Simulation summary

[GGA-PBEsol] Ag2HgSiTeSe3 [Pmn21]: density = 6.400 g/cm³, mean distance to the nearest neighbour = 2.448 Å, lattice constant a = 8.177 Å, lattice constant b = 7.248 Å, lattice constant c = 7.082 Å, mean distance from Te to its 4 nearest neighbours = 2.691 Å
[r²SCAN] Zr4FeNi [P4/mmm]: density = 7.158 g/cm³, mean distance to the nearest neighbour = 2.785 Å, lattice constant a = 3.245 Å, lattice constant c = 10.56 Å, mean distance from the Zr site to its 14 nearest neighbours = 3.106 Å